At the ωB97M-V/SMD//B3LYP-D4 with no outer waters level, [In(C7H5O2)(H2O)5]2+ (solvent: water) (octahedral, singlet, ligand bound by 1 carboxyl O; ligand, in any protonation state: benzoate) shows a Wiberg bond order from In to the ligand's carboxyl O of 0.42, a lowest Wiberg bond order from In to water of 0.31 and a highest Wiberg bond order from In to water of 0.34.